First-principles data

Q: What does r2SCAN give for K5RbSi6B18 (space group P3m1)?
A: The crystallographic density Dx is 2.73 g/cc, the E_hull (compound itself excluded from the hull) is 32 meV atom⁻¹ and the atomisation energy per atom is 4.90 eV/atom.

Task: estimate the r²SCAN+rVV10 result for ordered AlGe0.5Si0.5Te3 (space group P31m).
Answer: crystallographic density Dx 5.18 g/cc, E_hull (compound itself excluded from the hull) 1 meV atom⁻¹ and atomisation energy per atom 3.45 eV/atom